{"compound": "rhombohedral Zr3WFe8", "space_group": "No. 160", "method": "r2SCAN", "ρλ product along the least favorable axis [×10⁻¹⁶ Ω m²]": 21.8, "current spin polarisation P [%]": -39}
{"compound": "monoclinic Ag5Cl8", "space_group": "No. 12", "method": "r2SCAN+rVV10", "ρλ product along the least favorable axis [×10⁻¹⁶ Ω m²]": 516, "current spin polarisation P [%]": -19}
{"compound": "tetragonal Y4PtZn3", "space_group": "No. 123", "method": "r2SCAN", "ρλ product along the least favorable axis [×10⁻¹⁶ Ω m²]": 21.4}
{"compound": "rhombohedral Ta4Nb3", "space_group": "No. 166", "method": "r2SCAN", "ρλ product along the least favorable axis [×10⁻¹⁶ Ω m²]": 5.07}
{"compound": "rhombohedral InCrSe2", "space_group": "No. 160", "method": "r2SCAN", "ρλ product along the least favorable axis [×10⁻¹⁶ Ω m²]": 75.8, "current spin polarisation P [%]": 53}
{"compound": "orthorhombic manganese disulfide (MnS2)", "space_group": "No. 58", "method": "r2SCAN", "ρλ product along the least favorable axis [×10⁻¹⁶ Ω m²]": 41.9, "current spin polarisation P [%]": 93}
{"compound": "orthorhombic Hf2PtN", "space_group": "No. 63", "method": "r2SCAN", "ρλ product along the least favorable axis [×10⁻¹⁶ Ω m²]": 20.9}
{"compound": "Rh3Zn2In2", "space_group": "C2/m", "method": "r2SCAN", "ρλ product along the least favorable axis [×10⁻¹⁶ Ω m²]": 18.2}
{"compound": "orthorhombic YZr2Zn2", "space_group": "No. 63", "method": "r2SCAN", "ρλ product along the least favorable axis [×10⁻¹⁶ Ω m²]": 40.4}
{"compound": "La3PdAu3", "space_group": "Imm2", "method": "r2SCAN", "ρλ product along the least favorable axis [×10⁻¹⁶ Ω m²]": 22.1}
{"compound": "orthorhombic Tm2OsB6", "space_group": "No. 55", "method": "r2SCAN", "ρλ product along the least favorable axis [×10⁻¹⁶ Ω m²]": 118}
{"compound": "tetragonal Ti5RuZn4", "space_group": "No. 123", "method": "r2SCAN", "ρλ product along the least favorable axis [×10⁻¹⁶ Ω m²]": 52.1}
{"compound": "monoclinic Ta2Se3", "space_group": "No. 12", "method": "r2SCAN+rVV10", "ρλ product along the least favorable axis [×10⁻¹⁶ Ω m²]": 131}
{"compound": "orthorhombic Sr3In4Ge4", "space_group": "No. 71", "method": "r2SCAN", "ρλ product along the least favorable axis [×10⁻¹⁶ Ω m²]": 49.6}
{"compound": "La3Zn11", "space_group": "Immm", "method": "r2SCAN", "ρλ product along the least favorable axis [×10⁻¹⁶ Ω m²]": 38.2}
{"compound": "monoclinic Sr2BiPdO6", "space_group": "No. 14", "method": "r2SCAN", "ρλ product along the least favorable axis [×10⁻¹⁶ Ω m²]": 35.6}
{"compound": "CaRu6P4", "space_group": "P-6m2", "method": "r2SCAN", "ρλ product along the least favorable axis [×10⁻¹⁶ Ω m²]": 27.5}
{"compound": "BiIn2Te3", "space_group": "Immm", "method": "r2SCAN+rVV10", "ρλ product along the least favorable axis [×10⁻¹⁶ Ω m²]": 22.0}
{"compound": "tetragonal ZnAl8", "space_group": "No. 139", "method": "r2SCAN", "ρλ product along the least favorable axis [×10⁻¹⁶ Ω m²]": 6.88}
{"compound": "tetragonal Rh5Ga4Ge", "space_group": "No. 123", "method": "r2SCAN", "ρλ product along the least favorable axis [×10⁻¹⁶ Ω m²]": 17.4}
{"compound": "tetragonal Sc2Mg3", "space_group": "No. 123", "method": "r2SCAN", "ρλ product along the least favorable axis [×10⁻¹⁶ Ω m²]": 67.0}
{"compound": "orthorhombic LaNiAg2", "space_group": "No. 63", "method": "r2SCAN", "ρλ product along the least favorable axis [×10⁻¹⁶ Ω m²]": 35.3}
{"compound": "tetragonal La5SiTe4", "space_group": "No. 87", "method": "r2SCAN+rVV10", "ρλ product along the least favorable axis [×10⁻¹⁶ Ω m²]": 22.1}
{"compound": "Ba2AuIn4Ga3", "space_group": "P-4m2", "method": "r2SCAN", "ρλ product along the least favorable axis [×10⁻¹⁶ Ω m²]": 41.5}